Computed values

When In7N2P4As in R3m ([11-20] axis strained uniaxially by -1.5%) is calculated with HISS, the calculated band-gap energy is 0.00 eV.

When ordered InP0.75Sb0.25 in R3m (at the lattice parameters of In4As3Sb) is calculated with DFT-r2SCAN, the frequency of the lowest Γ-point optical mode (negative values denote imaginary frequencies) is 36.51 cm^-1.

When CsNaOsO4 in I-4 is calculated with HISS+SOC, the electron effective mass is 4.80 m0.

When Ga2Al2P3Sb in R3m is calculated with DFT-PBEsol, the bulk modulus is 72 GPa.

When AgInAt4 in I-4 is calculated with DFT (LDA), the ΔHf is -0.43 eV/atom.

We ran DFT-PBEsol on NiPtAl2 in P4/mmm ([001] axis strained uniaxially by -0.8%) and found that its frequency of the lowest Γ-point optical mode (negative values denote imaginary frequencies) is 110.9 cm^-1.

When Mg2NBr in R-3m is calculated with GLLB-SC, the electron effective mass is 0.25 m0.

When Mg2TiSn in P4/mmm is calculated with rSCAN, the ΔHf is -0.16 eV/atom.